First-principles data

At the r2SCAN level, monoclinic TiZrHfSiO8 (P2, No. 3) (-2% equibiaxial strain in (100)) shows a theoretical minimum direct band gap of 3.100 eV. According to HSEsol, a two-dimensional (2D) nanosheet of SnGeSe2 (strained +2.4% along both in-plane axes) has a theoretical minimum direct band gap of 1.788 eV.